{"compound": "Ba8IrO2", "space_group": "P-1", "system": "neutral barium monovacancy (V(Ba)) (4-fold site), pure-element reservoirs, 33-atom supercell", "method": "DFT-HSE06", "remark": "doubtful: it includes the strain energy of another functional's geometry", "formation energy E_f [eV]": 1.2}
{"compound": "Ba4CaInAl5", "space_group": "P-6m2", "system": "neutral barium monovacancy (V(Ba)) (14-fold site), pure-element reservoirs, 44-atom supercell", "method": "MS0", "remark": "doubtful: it includes the strain energy of another functional's geometry", "formation energy E_f [eV]": 1.5}
{"compound": "HfV2WO10", "space_group": "P4", "system": "neutral V vacancy, 28-atom cell, from the pure elements", "method": "DFT-PBEsol", "formation energy E_f [eV]": 11.5}
{"compound": "SrNi2TeO6", "space_group": "R3", "system": "neutral copper in an interstitial position (Cu(i)), pure-element reservoirs, 40-atom supercell", "method": "DFT-HSE06", "remark": "doubtful: it includes the strain energy of another functional's geometry", "formation energy E_f [eV]": 2.6}
{"compound": "Al5P2AsSb2", "space_group": "Cm", "system": "neutral P-on-Al antisite (next to 1 P and 3 Sb), 30-atom cell, from the pure elements", "method": "DFT-HSE06", "remark": "doubtful: it includes the strain energy of another functional's geometry", "formation energy E_f [eV]": 2.3}
{"compound": "La9ScSn2", "space_group": "P4/mmm", "system": "neutral lanthanum monovacancy (V(La)) (site 4 of 4), pure-element reservoirs, 24-atom supercell", "method": "DFT-PBEsol", "formation energy E_f [eV]": 1.4}
{"compound": "In7GaP7Sb", "space_group": "Cm", "system": "neutral antimony-on-phosphorus antisite defect (Sb(P)) (site 5 of 7), pure-element reservoirs, 32-atom supercell", "method": "DFT-HSE06", "remark": "doubtful: it includes the strain energy of another functional's geometry", "formation energy E_f [eV]": 0.7}
{"compound": "TaCl3Br", "space_group": "Immm", "system": "neutral bromine monovacancy (V(Br)), pure-element reservoirs, 30-atom supercell", "method": "MACE-MPA-0+D3(BJ) (machine-learned potential)", "formation energy E_f [eV]": 3.5}
{"compound": "Ga4Al3N3P4", "space_group": "Cm", "system": "neutral nitrogen monovacancy (V(N)) (next to 1 Al and 3 Ga), pure-element reservoirs, 42-atom supercell", "method": "DFT-r2SCAN", "formation energy E_f [eV]": 3.0}
{"compound": "RbAuS2O8", "space_group": "P-1", "system": "neutral copper in an interstitial position (Cu(i)), pure-element reservoirs, 36-atom supercell", "method": "DFT-HSE06", "formation energy E_f [eV]": -0.1}
{"compound": "Ti6PtIn", "space_group": "Pm-3", "system": "neutral oxygen in an interstitial position (O(i)), pure-element reservoirs, 32-atom supercell", "method": "DFT-PBEsol", "formation energy E_f [eV]": -4.1}
{"compound": "AuCr4GaS8", "space_group": "F-43m", "system": "neutral S vacancy (next to 1 Au and 3 Cr), 28-atom cell, from the pure elements", "method": "DFT-r2SCAN", "remark": "not the ground state", "formation energy E_f [eV]": 3.1}
{"compound": "Ta2Rh3", "space_group": "Fdd2", "system": "neutral rhodium monovacancy (V(Rh)) (site 1 of 2), 30-atom simulation cell, Rh-rich chemical potentials", "method": "SOGGA", "remark": "doubtful: it includes the strain energy of another functional's geometry", "formation energy E_f [eV]": 2.7}
{"compound": "Ta3Mo", "space_group": "Pmma", "system": "neutral tantalum monovacancy (V(Ta)) (site 1 of 3), 32-atom simulation cell, Mo-rich chemical potentials", "method": "DFT-r2SCAN", "formation energy E_f [eV]": 4.6}
{"compound": "SnGe2Te3", "space_group": "P3m1", "system": "neutral germanium monovacancy (V(Ge)) (site 2 of 2), pure-element reservoirs, 24-atom supercell", "method": "r2SCAN+rVV10", "remark": "doubtful", "formation energy E_f [eV]": 0.1}
{"compound": "MgScPt4Si2", "space_group": "Amm2", "system": "neutral silicon monovacancy (V(Si)) (9-fold site), pure-element reservoirs, 24-atom supercell", "method": "r2SCAN+D3(BJ)-ATM", "formation energy E_f [eV]": 2.2}
{"compound": "NaBa4CuC2O10", "space_group": "I-42m", "system": "neutral barium monovacancy (V(Ba)), pure-element reservoirs, 36-atom supercell", "method": "SCAN+rVV10", "remark": "doubtful: it includes the strain energy of another functional's geometry", "formation energy E_f [eV]": 8.3}
{"compound": "ZrNb4CrC6", "space_group": "P2/m", "system": "neutral Nb vacancy (site 2 of 2), 24-atom cell, from the pure elements", "method": "DFT-r2SCAN", "remark": "not the ground state", "formation energy E_f [eV]": 6.1}
{"compound": "Ti2MoPd", "space_group": "Fm-3m", "system": "neutral Pd-on-Ti antisite, 32-atom cell, from the pure elements", "method": "DFT-PBEsol", "formation energy E_f [eV]": 1.2}
{"compound": "BaCuAs", "space_group": "P63/mmc", "system": "neutral copper monovacancy (V(Cu)), pure-element reservoirs, 24-atom supercell", "method": "DFT-HSE06", "remark": "doubtful: it includes the strain energy of another functional's geometry", "formation energy E_f [eV]": 0.9}
{"compound": "RuAuZn2", "space_group": "P4/mmm", "system": "neutral gold-on-zinc antisite defect (Au(Zn)), pure-element reservoirs, 32-atom supercell", "method": "DFT-r2SCAN", "formation energy E_f [eV]": 1.4}
{"compound": "Zr4CoGa", "space_group": "P4/mcc", "system": "neutral cobalt monovacancy (V(Co)), pure-element reservoirs, 24-atom supercell", "method": "r2SCAN+rVV10", "formation energy E_f [eV]": 1.9}
{"compound": "W2TiVO8", "space_group": "Imm2", "system": "neutral native oxygen interstitial (O(i)), pure-element reservoirs, 36-atom supercell", "method": "DFT-r2SCAN", "remark": "doubtful: the cells may be in different spin or electronic states, so their differences needn't come from the stated change", "formation energy E_f [eV]": -0.9}
{"compound": "LiLa2AuO2Te2", "space_group": "P-4m2", "system": "neutral lanthanum-on-gold antisite defect (La(Au)), pure-element reservoirs, 32-atom supercell", "method": "vdW-DF-cx", "remark": "doubtful: it includes the strain energy of another functional's geometry", "formation energy E_f [eV]": -0.8}